{"compound": "ordered GaP0.25As0.75", "space_group": "No. 160", "system": "(11-20) slab, thickness t = 10.1 Å", "method": "DFT-PBEsol", "ionization energy [eV]": 4.95}
{"compound": "NbSiAs", "space_group": "No. 129", "system": "(100) slab, thickness t = 7.0 Å", "method": "DFT-r2SCAN", "work function [eV]": 4.47}
{"compound": "CdHg2Te3", "space_group": "No. 44", "system": "(010) slab, thickness t = 20.8 Å", "method": "revPBE+D3(BJ)", "ionization energy [eV]": 4.88}
{"compound": "CrGaS2Br2", "space_group": "No. 25", "method": "DFT-PBE", "largest spin moment on one atom [μB]": 3.216}
{"compound": "ordered GeS0.5Se0.5", "space_group": "No. 26", "system": "2D sheet, layer count 1", "method": "DFT (LDA)", "remark": "doubtful: it includes the strain energy of another functional's geometry", "formation energy [eV per atom]": -0.16}
{"compound": "NaYF4", "space_group": "No. 166", "method": "DFT-PBE", "volume [Å³ per atom]": 14.4}
{"compound": "In3P2As", "space_group": "No. 156", "method": "DFT-PBE", "remark": "doubtful: it includes the strain energy of another functional's geometry", "formation energy [eV per atom]": -0.23}
{"compound": "MoSi2", "system": "film with its surfaces parallel to the (100) planes, thickness ≈ 8 Å", "method": "DFT-PBEsol", "work function [eV]": 4.86}